vdW-DF2 gives CpH adsorbed on bare Ru(0001) (coverage 0.99 per nm², intact) a shortest C-Ru bond length between adsorbate and surface of 2.31 Å.